Calculated properties

* CoS in #129: r²SCAN+rVV10 (remark: the magnetic order is undecided) net magnetic moment 0.27 μB/atom
* MgTiO2 in #2: HSE06 net magnetic moment 0.00 μB/atom
* Mg4InPSe4 in #156: r²SCAN+rVV10 density 4.34 g/cm³, energy above competing phases 32 meV/atom, cohesive energy 3.64 eV/atom, states at Fermi level 0.02 per eV per atom
* CsMn2SbBr2 in #16: r2SCAN density 4.51 g/cm³, energy above competing phases 73 meV/atom, cohesive energy 3.08 eV/atom
* NiCoTe3 in #12: r²SCAN+rVV10 volume 21.9 Å³/atom
* VAsO4F in #59: r²SCAN+U+rVV10 formation energy -1.94 eV/atom
* VMnC in #33: r2SCAN net magnetic moment 0.56 μB/atom
* BiSc2F3 in #12: r²SCAN+rVV10 theoretical band gap 0.17 eV
* TiWN2 in Pc: r2SCAN net magnetic moment 0.00 μB/atom
* NaBa2BrO6 in #225: r2SCAN volume 13.7 Å³/atom
* Ca3Zn2O5 in #166: r2SCAN volume 12.0 Å³/atom
* ScTa2Os4IrB2 in #127: r2SCAN volume 13.6 Å³/atom
* TlTi2O2 in #139: r2SCAN formation energy -1.94 eV/atom
* Ag2CrCO2F6 in P-1, start: HSE06: derived from spin-polarised G0W0 from HSE06 widening of HSE06's gap by G0W0 1.51 eV
* V4Rh in #12: r2SCAN bulk modulus 221 GPa
* Bi2Mg8Te5 in #5, carriers: holes: full matrix elements in PBEsol, on HSE06's bands hole mobility from full matrix elements 17 cm²/(V s)